First-principles data

Within GGA-PBEsol, a neutral Ga-on-Al antisite (10-fold site) in PdGa2Al2Ge in R3m (24-atom cell) is found to have an average DOS within approximately ±0.4 eV of the Fermi level of 0.325 states/eV per atom.

Within HSE06@PBE, the (0 0 1) surface of Cs3HF2 in Immm, orthorhombic (19.2 Å thin film) is found to have an ionization potential of 3.65 eV.